Computed values

Q: What does SevenNet-l3i5 (machine-learned potential) give for Ga2AlN3 (space group Cm)?
A: The enthalpy of formation is -0.82 eV atom⁻¹.

Q: What does DFT-PBE give for ZnPt3 (space group Pm-3m) (at the lattice parameters of Ag3Zn)?
A: The electronic DOS in a window of about ±0.2 eV centered on the Fermi energy is 1.087 states/eV per atom and the average Fermi velocity is 3.687 10⁵ m/s.